Simulation summary

r2SCAN (VASP, free layers: 2, k points: 12, layers: 4) predicts that the O/Nb(110) system at an applied strain of +7.5% has an O adsorption energy at 1/4 ML coverage of -5.28 eV and a work function at 1/4 ML relative to the clean surface of -0.20 eV.
the mean of r2SCAN and BEEF-vdW predicts that oxygen on Zn_ML/Rh(111) has an O adsorption energy at 1/4 ML coverage of -1.84 eV, a differential O adsorption energy from 1/4 to 1/2 ML of -1.23 eV, an E_ads(O) from 1/2 to 1 ML of 0.779 eV, a work function at 1/4 ML relative to the clean surface of 0.81 eV, a perpendicular O vibrational frequency at 1/4 ML of 418 cm^-1 and an energy of interchanging the first and second layers of the O-covered surface of 0.13 eV per atom.
PET-MAD (a learned potential) predicts that oxygen adsorbed on Mg(0001) with a subsurface Au layer has an O adsorption energy at 1/4 ML coverage of -5.48 eV, a differential O adsorption energy from 1/4 to 1/2 ML of -5.66 eV, an E_ads(O) from 1/2 to 1 ML of -5.54 eV and a perpendicular O vibrational frequency at 1/4 ML of 289 cm^-1.
PET-MAD (a learned potential) predicts that oxygen on a monolayer of Ir on Os on Ir(111) at -4.4% strain has an O adsorption energy at 1/4 ML coverage of -2.18 eV, a differential O adsorption energy from 1/4 to 1/2 ML of -1.86 eV, an E_ads(O) from 1/2 to 1 ML of -0.391 eV and a perpendicular O vibrational frequency at 1/4 ML of 527 cm^-1.
r2SCAN (our DFT code, four layers) predicts that oxygen on Ru(0001) at -2% strain has an O adsorption energy at 1/4 ML coverage of -2.89 eV, a differential O adsorption energy from 1/4 to 1/2 ML of -2.31 eV, an E_ads(O) from 1/2 to 1 ML of -1.65 eV and a work function at 1/4 ML relative to the clean surface of 0.18 eV.
PET-MAD (a learned potential) predicts that oxygen on Ti(0001) at -4.8% strain has an O adsorption energy at 1/4 ML coverage of -6.80 eV, a differential O adsorption energy from 1/4 to 1/2 ML of -6.72 eV, an E_ads(O) from 1/2 to 1 ML of -5.96 eV and a perpendicular O vibrational frequency at 1/4 ML of 505 cm^-1.
the mean of r2SCAN and BEEF-vdW predicts that O* on +0.5%-strained Pt_ML/Ir/Pt(111) has an O adsorption energy at 1/4 ML coverage of -0.994 eV, a differential O adsorption energy from 1/4 to 1/2 ML of -0.594 eV, an E_ads(O) from 1/2 to 1 ML of 0.295 eV, a perpendicular O vibrational frequency at 1/4 ML of 422 cm^-1 and an energy of interchanging the first and second layers of the O-covered surface of -0.18 eV per atom.
PET-MAD (a learned potential) gives chemisorbed O on 1 ML Hf/Pt(111) strained by +7% an O adsorption energy at 1/4 ML coverage of -7.17 eV, a differential O adsorption energy from 1/4 to 1/2 ML of -6.49 eV, an E_ads(O) from 1/2 to 1 ML of -6.56 eV and a perpendicular O vibrational frequency at 1/4 ML of 487 cm^-1.
PET-MAD (a learned potential) gives the O/Os(0001) system at an applied strain of -5% an O adsorption energy at 1/4 ML coverage of -2.93 eV, a differential O adsorption energy from 1/4 to 1/2 ML of -2.78 eV, an E_ads(O) from 1/2 to 1 ML of -2.01 eV and a perpendicular O vibrational frequency at 1/4 ML of 557 cm^-1.
r2SCAN (our DFT code) predicts that chemisorbed O on 1 ML Pt/Au(111) strained by +2% has an O adsorption energy at 1/4 ML coverage of -2.04 eV, a differential O adsorption energy from 1/4 to 1/2 ML of -1.36 eV, an E_ads(O) from 1/2 to 1 ML of 0.155 eV and a perpendicular O vibrational frequency at 1/4 ML of 382 cm^-1.
BEEF-vdW (VASP, free layers: 2, k points: 12, layers: 4) gives the O/Al(111) system at an applied strain of -4.8% an O adsorption energy at 1/4 ML coverage of -4.20 eV, a differential O adsorption energy from 1/4 to 1/2 ML of -4.16 eV, an E_ads(O) from 1/2 to 1 ML of -4.36 eV and a work function at 1/4 ML relative to the clean surface of 0.12 eV.
r2SCAN (our DFT code, free layers: 2, k points: 12, layers: 4, vacuum ang: 16) gives oxygen on Tc_ML/Ru(0001) an O adsorption energy at 1/4 ML coverage of -3.84 eV, a differential O adsorption energy from 1/4 to 1/2 ML of -3.48 eV, an E_ads(O) from 1/2 to 1 ML of -3.09 eV, a work function at 1/4 ML relative to the clean surface of 0.16 eV and a perpendicular O vibrational frequency at 1/4 ML of 534 cm^-1.
the mean of r2SCAN and BEEF-vdW gives oxygen on a monolayer of Fe on W(110) an O adsorption energy at 1/4 ML coverage of -3.60 eV, a perpendicular O vibrational frequency at 1/4 ML of 455 cm^-1 and an energy of interchanging the first and second layers of the O-covered surface of 0.17 eV per atom.
r2SCAN (VASP) gives the O/Au(111) system at an applied strain of +2% an O adsorption energy at 1/4 ML coverage of -0.312 eV and a work function at 1/4 ML relative to the clean surface of 0.49 eV.
HSE06 (our DFT code) predicts that O* on -3%-strained Mo_ML/Tc/Mo(110) has an O adsorption energy at 1/4 ML coverage of -4.09 eV, a differential O adsorption energy from 1/4 to 1/2 ML of -3.76 eV and a work function at 1/4 ML relative to the clean surface of -0.01 eV.
r2SCAN (our DFT code, free layers: 2, layers: 6) gives oxygen on Hf(0001) an O adsorption energy at 1/4 ML coverage of -6.42 eV, a differential O adsorption energy from 1/4 to 1/2 ML of -6.21 eV, an E_ads(O) from 1/2 to 1 ML of -5.49 eV, a work function at 1/4 ML relative to the clean surface of -0.38 eV and a perpendicular O vibrational frequency at 1/4 ML of 450 cm^-1.